Calculated properties

formula; space group; case; observed; theory; remark; result
Al3B5As8; Pm; -; -; rev-vdW-DF2; -; N(E) within ~0.4 eV of E_F 0.203 states/eV per atom
Ba4SbNbS8; C2/m; [010] axis strained uniaxially by +2.4%; -; r2SCAN; doubtful; "N(E) within ~0.4 eV of E_F 0.182 states/eV per atom; E_strain 4.745 meV atom⁻¹"
delta-MoN; P6_3mc; (0001) plane strained biaxially by +2.4%, remaining dimensions unchanged; -; r2SCAN; -; N(E) within ~0.4 eV of E_F 0.376 states/eV per atom
ordered Ga1.5Al1.5N2As; Pmm2; -; -; LDA; -; N(E) within ~0.4 eV of E_F 0.120 states/eV per atom
Cu2Mn2AsSb; P21/m; -4.5% uniaxial strain along [100], other dimensions held; -; PBE; -; "N(E) within ~0.4 eV of E_F 0.587 states/eV per atom; spin polarisation of the electronic states near the Fermi level -35.08 %; maximum site-projected spin moment 3.389 μB; E_strain 18.67 meV atom⁻¹; applied uniaxial stress (σ > 0 for tension) -8.561 GPa"
VMoB4; P-6m2; -; -; PBEsol; -; N(E) within ~0.4 eV of E_F 0.311 states/eV per atom
BiSbTe4; C2/m; -; -; PBE; -; N(E) within ~0.4 eV of E_F 0.620 states/eV per atom
Sn5Ge7; P3; +1.2% shear strain between [0001] and [11-20]; -; PW91; -; N(E) within ~0.4 eV of E_F 0.104 states/eV per atom
NbMoW2S4Se4; P-6m2; -; -; PBE+D3(BJ); -; N(E) within ~0.4 eV of E_F 0.228 states/eV per atom
BiPd; Cmc2_1; (100) biaxial strain, ε = -1.6%; -; PBEsol; -; "N(E) within ~0.4 eV of E_F 0.447 states/eV per atom; E_strain 2.735 meV atom⁻¹; average in-plane stress (tensile positive) -1.298 GPa"
SnSi2; P1; lattice fixed to that of GeSi2; -; PBEsol; -; N(E) within ~0.4 eV of E_F 0.094 states/eV per atom
Rh2Al5; P6_3/mmc; -; -; PBE; -; N(E) within ~0.4 eV of E_F 0.174 states/eV per atom
MnZn3; P4/mmm; +2.25% biaxial strain in the (100) plane; unstrained MnZn3 (α): ordered moment 2.5 μB (for Mn, neutron diffraction); revPBE; -; "N(E) within ~0.4 eV of E_F 0.456 states/eV per atom; maximum site-projected spin moment 3.165 μB"
tetragonal perovskite PbVO3; -; spin-polarized, FM; -; PBEsol; -; "N(E) within ~0.4 eV of E_F 0.383 states/eV per atom; spin polarisation of the electronic states near the Fermi level 94.41 %; maximum site-projected spin moment 0.682 μB"
La3TiAl2O9; P4/mmm; +2% uniaxial strain along [110]; -; PBE; -; "N(E) within ~0.4 eV of E_F 0.206 states/eV per atom; spin polarisation of the electronic states near the Fermi level 30.88 %; maximum site-projected spin moment 0.516 μB; E_strain 3.451 meV atom⁻¹; applied uniaxial stress (σ > 0 for tension) 4.904 GPa"
L12 Pt3Mn; Pm-3m; spin polarisation off; -; revPBE; -; N(E) within ~0.4 eV of E_F 1.989 states/eV per atom